Calculated properties

DFT-LDA run on trigonal HfSn3Se8 in P-3m1, No. 164 finished: ΔH_mix relative to SnSe2 (P-3m1) and HfSe2 (P-3m1) = 50.02 meV per atom